Simulation summary

According to HSE06 with spin-orbit coupling where it matters, averaged at 300 K, over all directions, CuAu-I ordered InGaAs2 (P-4m2) has an avg. m<sub>h</sub>* at the HSE06 level of 0.40 m_0.